Calculated properties

## InAl2P2As in No. 156
GGA-PBEsol results
effective mass of electrons: 0.34 m_e

## SrY2O4 (strontium yttrium oxide) in No. 227
r²SCAN results
effective mass of electrons: 0.46 m_e

## BeMg4S5 in No. 119
r²SCAN+rVV10 results
effective mass of electrons: 0.46 m_e

## LuGa4N5 in No. 87
OFR2 results
effective mass of electrons: 0.25 m_e

## MgOCl in C2/m
rVV10 results
remark: doubtful
effective mass of electrons: 0.80 m_e

## K2YSbTe4 in No. 10
LDA results
effective mass of electrons: 0.20 m_e

## ZnInPS in No. 160
GGA-PBEsol results
effective mass of electrons: 0.11 m_e

## YAgO2 in No. 12
r²SCAN results
effective mass of electrons: 0.61 m_e

## MgCu2SnSeTe3 in Cm
mBJ results
remark: doubtful
effective mass of electrons: 0.33 m_e

## Cs2CdCl2Br2 in No. 139
GGA-PBEsol results
effective mass of electrons: 0.45 m_e

## ZrHgSe2 in No. 166
LAK results
effective mass of electrons: 0.39 m_e

## BaMoO4 in I41/amd
mBJ results
effective mass of electrons: 1.93 m_e

## CdZn4Te5 in No. 160
PBEsol+D3 results
effective mass of electrons: 0.08 m_e

## Mg5SeS2Te2 in Imm2
PBEsol+D3(BJ) results
effective mass of electrons: 0.20 m_e

## CaHe2SnF6 in No. 225
TASK results
remark: doubtful
effective mass of electrons: 1.06 m_e

## SnSi5C6 in No. 156
LDA results
effective mass of electrons: 0.45 m_e

## Au2InGaS4 in No. 82
HSE results
effective mass of electrons: 0.10 m_e

## Al3BP3As in No. 25
r²SCAN results
remark: doubtful
effective mass of electrons: 0.32 m_e

## NaLiRaSnSe4 in No. 82
mBEEF results
effective mass of electrons: 0.69 m_e

## CdHgMg4S6 in No. 156
mBJ results
effective mass of electrons: 0.37 m_e

## Sr6SnGeNF in No. 216
r²SCAN results
remark: doubtful: the gap is so narrow that the bands may be inverted
effective mass of electrons: 0.06 m_e

## Cs2AuBr in No. 63
r²SCAN results
effective mass of electrons: 0.74 m_e

## BiGaO2S in P4mm
LDA results
effective mass of electrons: 0.29 m_e

## CdHg3Se2STe in No. 8
HSE results
remark: doubtful: the gap is so narrow that the bands may be inverted
effective mass of electrons: 0.03 m_e